DFT results

Q: What does BEEF-vdW give for Sr substituting for Ba in BaCoSO (P21/m) (1 in 8)?
A: The net spin magnetisation per cell is 0.001 μB and the largest on-site spin moment is 2.141 μB.

Task: estimate the hybrid DFT (HSE06) result for the (110) face of HfTiCu (P4/nmm, #129) (film 8.6 angstroms in thickness).
Answer: calculated E_gap 0.0 eV

Q: What does PET-MAD-S 1.6+D3(BJ) (machine-learned potential) give for an atomically thin sheet of ThNAt (P4/nmm, #129) (1L)?
A: The cleaving energy is 0.4 J m⁻².

Task: estimate the DFT (PBEsol) result for Sn substituting for In in PdZnIn4 (P4/mmm) (1 in 16).
Answer: ΔE_sub 0.0 eV

Q: What does hybrid DFT (HSE06) give for a Co_{Cu} center in ordered CuAlS₁.₅Se₀.₅ (C2, #5) (substitution level 1/8)?
A: The calculated widest gap in the density of states around E_F is 1.986 eV, the calculated E_gap (HOMO-LUMO) is 1.986 eV, the net spin magnetisation per cell is 2 μB and the largest on-site spin moment is 1.862 μB.

Task: estimate the r2SCAN+rVV10 result for ordered Sn₀.₂Si₀.₈ (Imm2, #44) (remark: doubtful: it includes the strain energy of another functional's geometry).
Answer: formation energy 0.1 eV/atom

Task: estimate the HSE12 result for Ca₂Ni₁₂P₇ (P6̄, #174).
Answer: density of electronic states g(E) within roughly 0.4 eV on either side of the Fermi level 0.352 states/eV per atom

Task: estimate the DFT (r2SCAN) result for the (10-11) surface of Hf3N4 (R-3m) (14.6 Å film).
Answer: surface energy per unit area 1.0 J m⁻²